ordered Ge₀.₈₇₅Si₀.₁₂₅C (#160) (at 0.5 GPa) was studied in rev-vdW-DF2, where its volume equals 12.4 Å³ per atom. Ag₂CuPO₄ (#1) (+0.8% uniaxial strain along [001]) was studied in LAK, where its hole effective mass (harmonic mean over directions) equals 2.857 m₀. Within HSE, PtSi2 (Pnnm) is found to have a calculated bandgap of 0.00 eV. Within LAK, ordered Zr₀.₇₅Ti₀.₂₅Se₂ (#215) (remark: doubtful) is found to have a CBM effective mass of 0.90 m₀.